First-principles data

| Formula | System | Theory | Remark | Energy to transfer that O atom into the electrode [eV] |
|---|---|---|---|---|
| zero-bias MIM junction of FE Hf0.5Zr0.5O2(001) (Pca2_1) with V(110) on both sides | 8 cation planes thick, ordered alloy, bcc V strained to fit the film, abrupt single-domain model, polarization counted from cubic fluorite, polarized from bottom to top, with one O moved from the film's outermost layer into the electrode at the bottom interface, one per 79 Å², neutral cell | r2SCAN+rVV10 | this method missed its lab check | 0.75 |